Simulation summary

When Y5In2Si2 (yttrium indium silicide) (Cmce, #64) is calculated with r2SCAN, the Y 4d partial density of states at the Fermi level per eV per Y atom is 1.00, the In 5s partial density of states at the Fermi level per eV per In atom is 0.044, the In 5p partial density of states at the Fermi level per eV per In atom is 0.74 and the Si 3p partial density of states at the Fermi level per eV per Si atom is 0.18.